Calculated properties

Zr2S3 (space group C2/m) by DFT (r2SCAN) -> theoretical band gap 0.0 eV
BaCaAlO3Cl (space group P4/nmm) by DFT (r2SCAN) -> density 4.51 g/cm³, energy above competing phases 127 meV/atom, cohesive energy 5.59 eV/atom
Ag3VO4 (space group I-42m), (110) surface by RPBE -> adsorption energy of H by RPBE -0.12 eV
Ag24TaSb7S32 (space group Cm) by r2SCANh -> volume 24 Å³/atom
Cu2CdSiS4 (space group Pmn21) by hybrid DFT (HSE06) -> complexity factor of the holes in HSE06 1.2, hole mass in HSE06, in the lightest direction 0.53 mₑ, hole mass in HSE06, in the heaviest direction 2.21 mₑ, least vertical distance from the holes' band to the next, near its edge, in HSE06 0.09 eV, assured complexity factor of the holes in HSE06 1.2, assured density-of-states mass of the holes in HSE06 1.18 mₑ
Bi2Mg2Te5 (space group P-3m1) by DFT (r2SCAN) -> distance from the electrons' edge to the other spin's 0.00 eV, electrons' distance to the next band at their edge 0.73 eV, holes' least distance to the next band, among the states near their edge 0.67 eV, hole mass in the lightest direction 0.25 mₑ, hole mass in the heaviest direction 0.41 mₑ, distance from the holes' edge to the other spin's 0.00 eV
Mn5Ga3 (space group Cmmm), (221) facet, slab: large by RPBE (remark: relaxed again into space group Amm2) -> adsorption energy of H by RPBE -0.77 eV, adsorption energy of N by RPBE -1.05 eV, adsorption energy of H less that of N by RPBE 0.28 eV
HfAl4C4 (space group P-3m1), (0001) facet by DFT (r2SCAN) -> surface energy 1.2 J/m2
ZnSO4·H2O (space group C2/c) by r2SCAN+rVV10 -> density 3.44 g/cm³, energy above competing phases -25 meV/atom, cohesive energy 4.10 eV/atom; vs experimental value: density = 3.28 g/cm³ (288 K)
Sr3(BO3)2 (space group R-3c), (10-14) surface by DFT (r2SCAN) -> surface energy 0.8 J/m2
CoSbS (space group P213), P interstitial (P_i) by r2SCAN, against HSE06's band edges -> defect's donor level, below the conduction-band bottom 0.62 eV, defect's deepest level, from the nearer band edge 0.64 eV
PbCd6O8 (space group Fm-3m) by DFT (r2SCAN) -> theoretical least direct gap 0.42 eV
Sr3GeO (space group Pnma) by DFT (r2SCAN) -> density 4.53 g/cm³, energy above competing phases -17 meV/atom, cohesive energy 4.02 eV/atom
ZrW2 (space group Fd-3m) by r2SCAN+rVV10 -> net magnetic moment 0.0 μB/atom
double perovskite Sr2LaBiO6, O vacancy (VO) by the study of a defect (r2SCAN, against HSE06's band edges) -> defect's formation energy in mid-gap, under the growth that favours it 1.21 eV
HgCd7Al8Sb8Te8 (space group P1) by HSEsol -> net magnetic moment 0.0 μB/atom